When a single Ni adatom on 3% biaxially tensile-strained Ag(111) is calculated with r2SCAN+rVV10, the shortest interatomic distance to Ag at the equilibrium adsorption site (lowest in energy) is 2.53 Å, the Δz from the clean surface's topmost atom, at the most stable binding site is 1.82 Å, the Bader charge at the most stable site is 0.10 e, the magnitude of the Hirshfeld atomic spin population N↑ − N↓ of the adatom at the minimum-energy site is 1.12 Bohr magnetons and the energy in the hcp hollow less that in the fcc hollow is 0.011 eV.